First-principles data

rVV10 gives C6H10ClNO2 [P-1] a formation energy of -0.40 eV atom⁻¹. PBEsol predicts that Yb2PdPtSb2 [P-4m2] (remark: doubtful: the average over energy may be far from the value at the Fermi level itself, and can even change the other way) has a near-Fermi-level density of states (DOS, window half-width ≈ 0.2 eV) of 5.826 states/eV per atom. PBEsol+SOC gives Ca<sub>2</sub>Ag<sub>5</sub>Al<sub>2</sub> [P4/mmm, #123] a calculated VBM–CBM gap of 0.00 eV. HSE06 gives Al1 Li1 Mg2 Se4 [No. 121] a lowest optical-branch frequency at the BZ center (negative for an imaginary mode) of 81.36 cm⁻¹.